| Compound | System | Method | Remark | Transition level above valence band of Si (0/-1) [eV] |
|---|---|---|---|---|
| interstitial hydrogen near the SiO2/Si(110) heterointerface | 3.0 Å into the amorphous SiO2 from interface 2, bonded to 1 O at charge +1, bonded to 1 Si at charge -1 | HISS | one site in one model; a metastable level in HSE06; its rebonding leaves an atom further out short of a bond; the H stays a proton, with its electrons on the stack's own atoms; its depth differs with its charge; the same calculation in HSE06 missed its lab check | 1.37 |